DFT results

Calculations on a Pt-on-Zn substitution in stannite-type Cu2GeTe4Zn (sublattice concentration 1/4) with r²SCAN yield a calculated energy of the lowest unoccupied state relative to the highest occupied state of 0.000 eV.
Calculations on a tetragonal Nb5Ru(110) slab in No. 123 (4.5 Å slab) with r²SCAN yield a work function of 4.31 eV.
Calculations on 1T-TiS2 in P-3m1 with optB86b-vdW yield a calculated energy of the lowest unoccupied state relative to the highest occupied state of 0.000 eV.
Calculations on the (110) surface of U2PtC2 in I4/mmm (7.4 Å film) with PBEsol yield a nearest-neighbor distance averaged over all atoms of 2.154 angstrom, a height difference between the highest and lowest nuclei in the film of 4.923 angstrom and a minimum interatomic distance of 2.078 angstrom.
With r²SCAN, we obtain for a (010) surface slab of F4NiSr (around 7 Å in thickness, indices relative to the ordered structure's axes) (remark: not the ground state) an electron affinity of 3.74 eV.
With PBEsol, we obtain for a neutral Y-on-W antisite defect in rhombohedral N3WY in No. 161 (cell size N_atoms = 40) a total spin moment per cell of 1.009 μB and a maximum atom-resolved spin moment of 0.086 μB.
Calculations on a Mn-on-vanadium substitution in tetragonal GaRuV in No. 107 (sublattice concentration 1/9) with PBEsol yield a substitution energy of 0.53 eV.
With r²SCAN, we obtain for a Sb-on-Te substitution (site 3 of 3) in monoclinic ordered PbSe0.5Te0.5 in No. 6 (sublattice concentration 1/6) a substitution energy of 1.37 eV.
Calculations on rhombohedral MoN32Pt15 in No. 148 with r²SCAN (remark: doubtful: the moment doesn't fit the electron count, so bands are partly filled on this k-mesh) yield a maximum atom-resolved spin moment of 1.624 μB.
Calculations on a Mg-on-Ag substitution in rhombohedral AgNiTe2 in No. 166 (sublattice concentration 1/7) with LDA yield an average DOS within approximately ±0.4 eV of the Fermi level of 0.591 states/eV per atom.
With PBEsol, we obtain for tetragonal Ni3Ta2 in No. 129 (remark: without LO-TO splitting) an ω_max(Γ) of 251 cm-1.
Calculations on orthorhombic In2S2Se2Zn in No. 35 with HSE06 yield a calculated E_gap of 1.99 eV.
Calculations on a tetragonal Au2MgMn(110) slab in No. 123 (4.5 Å slab) with r²SCAN yield a surface formation energy of 1.00 J m⁻².
With r2SCAN+D3(BJ), we obtain for neutral H at an interstitial site in monoclinic GeMgO8P2 in No. 12 (cell size N_atoms = 48) (remark: doubtful: the moment doesn't fit the electron count, so bands are partly filled on this k-mesh) a total spin moment per cell of 0.899 μB and a maximum atom-resolved spin moment of 0.117 μB.
Calculations on a monoclinic O3SrTc(100) slab in No. 12 (12.2 Å slab) with HLE17 yield an electron affinity of 4.36 eV.
Calculations on Au substituting for Rh in Y2IrRh in P4/mmm (1 in 8) with PBEsol yield an average DOS within approximately ±0.4 eV of the Fermi level of 0.447 states/eV per atom.